First-principles data

formula; space group; case; method; result
hexagonal perovskite Ba₅Ta₄O₁₅; -; Hf_Ta defect (3-fold site), 1 out of 4; MACE-MPA-0 (machine-learned potential); ΔE_sub 0.30 eV
Rh₂CuAl₈; C2/m; Cu_Rh (q = 0) defect, 33 atoms/cell; optB86b-vdW; density of states within about 0.4 eV of the Fermi energy 0.280 states/eV per atom